{"compound": "solution-phase Si-Si bond oxidation of Si(SiH3)2(OH)-SiH3 (Si cluster model, oxidizer: HOCl, solvent: water)", "system": "3 additional explicit water molecules, 1 M etchant, single-step oxidation", "method": "r²SCAN-D4/SMD//B3LYP-D4", "remark": "this method missed its lab check", "G_rel of the reactant complex (RC) at 25 °C, with the infinitely separated reactants set to zero [kJ/mol]": 20.8, "Gibbs energy of the transition state relative to the separated reactants (2 Si-O bonds form, Si-Si breaks, O-Cl breaks and 2 H transfers, 25 °C) [kJ/mol]": 52.7, "ΔGPC relative to isolated reactants (T = 25 °C) [kJ/mol]": -433.0}
{"compound": "gas-phase dissociation i-C3F7⁺ → C3F6 + F⁺", "system": "parent molecule: heptafluoroisopropyl radical", "method": "ωB97M-V//ωB97X-D3(BJ)", "remark": "not checked against measurements", "reaction energy for dissociation at 0 K [eV]": 10.34}
{"compound": "cubic Sc2O3", "space_group": "Ia-3", "system": "arsenic-for-scandium substitution (AsSc), substitutional site 8a, coordination number 6 with O ligands, mean bond length at the site 2.12 Å", "method": "G0W0 from r²SCAN + r²SCAN relaxation energies", "remark": "the host's gap may be too narrow; not converged with the cell's size; not checked against measurements", "(2+/0) CTL above the VBM [eV]": 3.27}
{"compound": "gas-phase reaction [In(OtBu)]2 → 2 In(OtBu)", "method": "ωB97M-V//PBE0-D3(BJ)", "remark": "not checked against measurements", "Δ_dissH(298 K) [kJ/mol]": 151.7, "ΔG_rxn at 298 K and 1 bar [kJ/mol]": 91, "ΔG_rxn at 500 K and 1 bar [kJ/mol]": 49, "ΔG_rxn at 700 K and 1 bar [kJ/mol]": 7}
{"compound": "Y2Zn17", "space_group": "R-3m", "system": "r2SCAN-relaxed structure", "method": "DFT (PBEsol)", "mean Fermi velocity vF [×10⁵ m/s]": 7.36}
{"compound": "Pt", "space_group": "Fm-3m", "system": "freestanding 1.8 nm (110) film, 13-atomic-layer-thick film", "method": "PBEsol + non-self-consistent spin-orbit coupling", "N(EF) [states/(eV atom)]": 1.81}
{"compound": "amorphous phase of In-Ga-Zn-O with 1:1:4 cation stoichiometry", "system": "Zn atom (bonded to 4 O at 1.91 to 2.04 Å) (the higher in coupling of 2 such), melt-quench model no. 3, without defects", "method": "LAK on r²SCAN geometries", "remark": "such values missed their lab check; a learned potential made the glass", "⁶⁷Zn C_Q [MHz]": 19.9}
{"compound": "calcium and molybdenum co-doped HfO2, monoclinic P21/c polymorph, 6.25% and 6.25% of cation sites respectively", "system": "cell and ions relaxed to zero stress, single Hf28Ca2Mo2O64 SQS cell", "method": "DFT (LDA)", "mean static relative permittivity at constant strain": 19.2, "lowest principal static dielectric constant at constant strain": 15.5, "intermediate principal value of the clamped static dielectric tensor": 20.2, "largest principal low-frequency dielectric constant, clamped (fixed strain)": 21.8}
{"compound": "amorphous SiO2 with 4.1 OH per nm²", "system": "reaction O-H* + SiMe2(NMe2)2 → O-SiMe2(NMe2)* + HNMe2 (SiMe2(NMe2)2 = bis(dimethylamino)dimethylsilane), 1.45 nm² cell, gas at 10 Pa", "method": "transition-state theory on r²SCAN+rVV10", "remark": "this method missed its lab check on sticking probabilities; one patch of a glass that a learned potential made; the slab has a lower form", "activation energy for reaction out of the adsorbed state from the Arrhenius equation at 250 °C [eV]": 0.60, "log10 of the attempt frequency for reaction from the adsorbed state in s⁻¹ at 250 °C": 11.3, "log10 of the rate constant from the adsorbed state in s⁻¹ at 250 °C": 5.5, "log10 of the backward rate constant (s⁻¹) at 250 °C": 1.1, "log10 of the probability of reaction per gas-surface collision at 250 °C": -2.9}
{"compound": "non-defect Ga-O bond near the interface of a-InGaZnO4 covered by a-HfO2", "system": "1.4 Å into the amorphous InGaZnO4 from interface 1, total charge 0, reaction: among the atoms of Ga-O + H2, a step that breaks Ga-H, Ga-H and O-H and forms Ga-H, Ga-H and O-H", "method": "r²SCAN+rVV10 + transition-state theory with a kT/h prefactor", "remark": "one path at one site in one model; a more direct path may be much lower; not checked against measurements", "log10 of the forward rate constant (s⁻¹) from the ZPE-corrected barrier at 125 °C": 3.3, "log10 of the forward rate constant (s⁻¹) from the ZPE-corrected barrier at 400 °C": 7.4, "log10(k_rev/s⁻¹) with zero-point energy correction at 125 °C": -1.7, "log10(k_rev/s⁻¹) with zero-point energy correction at 400 °C": 4.5}
{"compound": "yttrium- and scandium-doped Pca2_1 HfO2 with the two dopants on 6.25% and 6.25% of the cation sites respectively and 3.12% of the O sites vacant for charge compensation", "system": "cell and ions relaxed to zero stress, single Hf28Y2Sc2O62 SQS cell", "method": "hybrid DFT (HSE06)", "remark": "not checked against measurements", "cell length a [Å]": 5.245, "b lattice parameter [Å]": 5.049, "lattice constant c [Å]": 5.101}
{"compound": "monoclinic Ga2O3", "system": "arsenic-for-gallium substitution (AsGa), Ga_oct site, q = +2, 1×10²⁰ defects cm⁻³, T = 300 K, RTA without phonon-electron scattering", "method": "PBEsol (partly with r²SCAN force constants) + T-matrix and Boltzmann transport", "remark": "the same calculation in r2SCAN missed its lab check on dopants that give free carriers; the defect's scattering is probably a little low", "vibrational frequency below which modes carry 50% of the phonon heat flux [THz]": 2.1, "phonon mean free path at 50% cumulative thermal conductivity [nm]": 80}
{"compound": "amorphous InGaZnO4 quenched at 270 K/ps", "system": "In atom (bonded to 6 O; 3.35 Å from the defect) at interstitial H (charge -1; as a hydroxyl; nearest metals Ga at 2.3 Å, Ga at 2.8 Å, In at 3.3 Å, In at 3.3 Å and In at 3.6 Å)", "method": "LAK on r²SCAN geometries", "remark": "such values missed their lab check, which had only other elements; a learned potential made the glass; metals trap two of the electrons, and in HSE06 such forms are almost never as stable as charge +1", "C_Q (e²qQ/h) of ¹¹⁵In [MHz]": -181}
{"compound": "the reaction cyclo[CCCH(O)CHCH]* → cyclo[CCCCH(O)CH]* + H* on Ru(10-15)", "method": "rev-vdW-DF2", "breaking C-H bond distance at the TS [Å]": 1.69, "absolute value of the transition-state imaginary frequency, frozen slab [cm^-1]": 887, "total net Bader charge of the adsorbed species in the TS geometry [e]": -1.56, "ZPE correction to the forward barrier [eV]": -0.18}
{"compound": "surface reaction WHCl4(ads) + H(ads) → WCl4(ads) + H2(ads) on W(110)", "method": "rev-vdW-DF2", "remark": "this method puts whole depositions too far uphill", "reaction energy for separately adsorbed reactants and products [eV]": 0.71}
{"compound": "amorphous HfO2 with 6.7 OH per nm²", "system": "reaction [C6H6N]* + Hf(OtBu)4 → OtBu* + [C6H6N]Hf(OtBu)3 (Hf(OtBu)4 = tetrakis(tert-butoxo)hafnium) at a full inhibitor layer of aniline (bound by aniline + OH* → C6H6N* + H2O; 4.2 per nm²), less one molecule per cell,, 1.19 nm² cell", "method": "r²SCAN+rVV10", "remark": "not checked against measurements; an unconfirmed saddle; one patch of a glass that a learned potential made", "transition-state energy relative to the separated reactants [eV]": 0.67}
{"compound": "TaP", "space_group": "I41md", "system": "free-standing wire, 0.6 nm across and running along [100],, Ta3P3 per period, 6 atoms in total", "method": "PBEsol on rescaled r²SCAN geometries", "N(EF) [states/(eV atom)]": 0.637}
{"compound": "outward diffusion of H at the Al-terminated θ-CuAl2(001) surface", "system": "the most weakly bound atom of an adsorbed layer of 9.6 H atoms/nm² (7 per cell), with the others left on the surface, from its most stable site up to 2.15 Å deep to that on the surface, no tunneling", "method": "r²SCAN+rVV10 + harmonic transition-state theory on rescaled rev-vdW-DF2 geometries and vibrations", "remark": "not checked against measurements; the saddle leads to a state with another adatom moved", "base-10 logarithm of the rate constant in s⁻¹ at 200 °C": 8.8, "base-10 logarithm of the rate constant in s⁻¹ at 300 °C": 9.6, "base-10 logarithm of the rate constant in s⁻¹ at 400 °C": 10.2}
{"compound": "β-Si3N4(0001) bearing 6.0 NH2 groups and 6.0 NH groups per nm²", "system": "reaction N-H* + InMe3 → N-InMe2* + CH4 (first ligand exchange), 1.50 nm² surface cell", "method": "transition-state theory on RPBE//r²SCAN+rVV10", "remark": "r2SCAN+rVV10 missed its lab check on barriers", "decadic logarithm of the rate per available site in 1/s, from the gas phase over the barrier, at 1 Torr and 100 °C": -16.9, "decadic logarithm of the rate per available site in 1/s, from the gas phase over the barrier, at 1 Torr and 200 °C": -13.4, "decadic logarithm of the rate per available site in 1/s, from the gas phase over the barrier, at 1 Torr and 300 °C": -11.2, "decadic logarithm of the rate per available site in 1/s, from the gas phase over the barrier, at 1 Torr and 400 °C": -9.5}
{"compound": "α-Al2O3", "space_group": "R-3c", "system": "calculated under the RTA at a temperature of 300 K", "method": "PBEsol (partly with r²SCAN force constants) + Boltzmann transport (3- and 4-phonon and isotope scattering)", "vibrational frequency below which modes carry 10% of the phonon heat flux [THz]": 1.6, "vibrational frequency below which modes carry 50% of the phonon heat flux [THz]": 5.0, "vibrational frequency below which modes carry 90% of the phonon heat flux [THz]": 13}
{"compound": "LaPtSi2", "space_group": "Cmcm", "system": "r2SCAN-relaxed structure, c < a < b", "method": "HSE06 + Boltzmann transport with a constant mean free path", "remark": "the same calculation in r2SCAN missed its lab check; so anisotropic that a polycrystal's value can lie far from the mean", "Hall carrier concentration nH at 295 K (from the magnitude of the mean RH) [×10²² cm⁻³]": 1.90, "μH(295 K) per nm of mean free path [cm² V⁻¹ s⁻¹]": 1.90}
{"compound": "the gas-phase dissociation InCl2(OEt) → InCl2 + OEt", "method": "r²SCAN-D4//ωB97X-D3(BJ)", "remark": "not checked against measurements; a structure keeps a stray imaginary mode", "bond dissociation energy at 0 K [eV]": 2.65}
{"compound": "1H-NbS2 monolayer, free-standing, with one top-side S point vacancy and one Mo atom", "system": "adsorbed from above", "method": "rev-vdW-DF2", "net Bader charge of Mo [e]": 0.41, "atomic moment of molybdenum by Hirshfeld analysis [μB]": 0.00, "total magnetization [μB]": 0, "nearest-neighbor Mo–S distance [Å]": 2.34, "nearest-neighbor Mo–Nb distance [Å]": 2.49}
{"compound": "bixbyite In2O3", "space_group": "Ia-3", "system": "fluorine interstitial defect (F(i)), q = -1, n_def = 1 × 10²⁰ cm⁻³, no scattering by free carriers", "method": "PBEsol (partly with r²SCAN force constants) + T-matrix and Boltzmann transport", "remark": "the same calculation in r2SCAN missed its lab check on dopants that give free carriers; the defect's scattering is probably a little low", "κL (300 K, massless defect, IFC perturbation only) [W/m·K]": 12.1}